First-principles data

Compound	Space group	Case	Functional	Surface energy σ [J m-2]
Ni3Sn2	Pnma	(001) surface, no spin	r2SCAN	1.29
SbTeSe4	P2/m	(001) surface	r2SCAN+rVV10	0.18
Pd4Cu5Al	P-1	(10-2) surface	r2SCAN	1.59
Pd-Zn compound Pd₂Zn	Pnma, no. 62	(013) facet	r2SCAN	1.47